Y4Hf3Zr3O18 (space group Cm) by DD-r2SCANH -> calculated band gap 5.33 eV
Ni4In5 (space group I4/mmm, no. 139) by HSE06 -> volume 16.7 Å³ per atom
Sn2Cd3Se2Te3 (space group R-3m, no. 166) by PBEsol -> formation energy -0.34 eV per atom
YP (space group Pm-3m) by r2SCAN -> density of states within about 0.2 eV of the Fermi level 0.334 states/eV per atom
Ag2AlFeCl6I2 (space group P1, no. 1), ferromagnetic by HSE06 -> largest spin moment on one atom 3.959 μB
FrCs3H4O4 (space group P1, no. 1), P1-type order, 50% pairs of dissimilar atoms by HSE06 -> lattice constant a 6.280 Å, lattice constant b 6.357 Å, lattice constant c 6.358 Å, density 4.827 g/cm³, mean distance to the nearest neighbour 1.658 Å
MgCd4Se5 (space group I-4, no. 82) by HSE06 -> calculated band gap 1.97 eV
K2LiMnH6 (space group P-3m1) by LDA -> formation energy -0.30 eV per atom
HfAuGa (space group P-62m) by OFR2 -> density of states within about 0.2 eV of the Fermi level 0.561 states/eV per atom
ZrCo2Sb (space group P63/mmc, no. 194) by r2SCAN+rVV10 -> formation energy -0.34 eV per atom
ZnPbHg6Te8 (space group Pm, no. 6) by HSE06 (remark: doubtful: it includes the strain energy of another functional's geometry) -> formation energy -0.28 eV per atom
ZrRu7 (space group Fm-3m, no. 225) by PET-OMat-S (machine-learned potential) -> formation energy 0.00 eV per atom